When the reaction NH2(g) + H* → NH3(g) (abstraction by a radical) at a surface C atom on C(110):H diamond (periodic surface cell, 1.07 nm²) is calculated with HSE06-D3(BJ)//r2SCAN+rVV10 (remark: r2SCAN+rVV10 missed its lab check on barriers), the activation barrier (from the adsorbed state) is 0.18 eV, the transition-state energy (relative to the separated reactants) is 0.03 eV, the reverse barrier (from the adsorbed products) is 0.84 eV and the overall barrier (largest rise from any state to a later one, desorption included) is 0.23 eV.
We ran DFT (r2SCAN) on an O atom (bonded to 1 In, 2 Ga and 1 Zn; 3.42 Å from the defect) at an O vacancy holding two H (charge +2; as one H on metal and a hydroxyl; the missing O was bonded to 3 In and 1 Zn; nearest metals In at 2.2 Å, In at 2.4 Å, Zn at 2.5 Å, In at 3.1 Å and In at 3.2 Å) in amorphous In-Ga-Zn-O (In:Ga:Zn = 1:3:6) (remark: such values missed their lab check; a learned potential made the glass) and found that its quadrupole coupling C_Q of ¹⁷O is -1.68 MHz and its field-gradient asymmetry η is 0.85.
When a B atom occupying an Al lattice site in GaAl₃P₄ (P4̄3m, cubic) (alloy with ordered site occupancies, growth conditions best suited to forming the defect, μ_B − μ_B(elemental) = -0.26 eV, μ_Al − μ_Al(elemental) = -0.79 eV) is calculated with r2SCAN with HSE06 band edges (remark: not checked against measurements), the formation energy with Fermi level at valence band top (charge +2) is 2.00 eV, the formation energy with Fermi level at valence band top (charge 0) is 1.38 eV and the formation energy with Fermi level in mid gap is 1.38 eV.
We ran DFT (r2SCAN) on a regular Si-Si bond with added H and Cl near the interface of nitrided SiO2 on Si(001) (Si side of interface 1, d = 1.2 Å) (remark: one site in one model; not checked against measurements) and found that its passivation reaction energy (negative if exothermic) exchanging atoms with H2 molecules and Cl2 molecules (Fermi level at mid-gap of Si) is -1.09 eV and its passivation reaction energy (negative if exothermic) from HCl (Fermi level at mid-gap of Si) is -0.12 eV.
When the band of the antisymmetric Ga-C stretch of CH3 bonded to Ga (one mode per cell) at the reacting site after the step O-SiMe3* + GaMe3 → O-GaMe2* + SiMe4 (earlier: SiMe3(NMe2) binds at O-H and loses NMe2 as HNMe2) on α-cristobalite SiO₂(101) with a single-silanol density of 4.9 nm⁻² (supercell cross-section 1.6 nm²) is calculated with rev-vdW-DF2 (remark: such values missed their lab check in r2SCAN+rVV10; the product may have lower forms), the harmonic wavenumber is 599 cm-1.
We ran rev-vdW-DF2 on an isolated Zn adatom on Cl-passivated Si(111) with one Cl per top-layer Si atom (remark: the same calculation in r2SCAN+rVV10 missed its lab check on metal adatoms) and found that its adsorption energy from the free atom (negative if bound) is -0.102 eV.
We ran ωB97M-V//ωB97X-D3(BJ) on the gas-phase protolysis Cu(P(CH3)3)Cp + N2H4 → Cu(P(CH3)3)(NH2NH) + CpH (remark: this method missed its lab check on transition metals' reaction enthalpies) and found that its reaction enthalpy at 298 K is 114.0 kJ/mol, its Gibbs energy of reaction at 100 °C and 1 bar is 104.1 kJ/mol, its Gibbs energy of reaction at 200 °C and 1 bar is 101.7 kJ/mol, its Gibbs energy of reaction at 300 °C and 1 bar is 99.3 kJ/mol and its Gibbs energy of reaction at 400 °C and 1 bar is 97.0 kJ/mol.
When an N-vacancy–2H complex near the interface of a SiO₂ overlayer on the polar GaN faces (interface 1 (SiO₂ on Ga-polar GaN(0001)), 1.3 Å into the GaN) is calculated with TASK (remark: one site in one model; the passivant doesn't stay bonded at the defect; the defect moves or rebonds away from this site; includes a wider rearrangement of the stack; its depth differs with its charge; the same calculation in HSE06 missed its lab check), the transition level above valence band of GaN (+5/+1) is 0.86 eV.